DFT results

We ran HISS on a missing In atom near the interface of Al2O3 on In0.5Ga0.5As(001) terminated by cations (3.3 Å into the In0.5Ga0.5As from interface 2, the lower cation-terminated (001) face of In0.5Ga0.5As against Al2O3, at a site bonded to 4 As) (remark: one site in one model; a metastable level in HSE06; the defect moves or rebonds away from this site; includes a wider rearrangement of the stack; the same calculation in HSE06 missed its lab check) and found that its trap energy E_T − E_V for the +1/0 transition, with respect to the In0.5Ga0.5As valence band is 0.55 eV.
We ran TASK on an In vacancy near the interface of pseudomorphic In0.5Ga0.5As on InP(001) (0.8 Å into the InP from interface 1, at a site bonded to 2 As + 2 P) (remark: one site in one model; a metastable level in HSE06; a broken-symmetry spin state; the same calculation in HSE06 missed its lab check) and found that its trap energy E_T − E_V for the -1/-2 transition, with respect to the In0.5Ga0.5As valence band is 0.12 eV.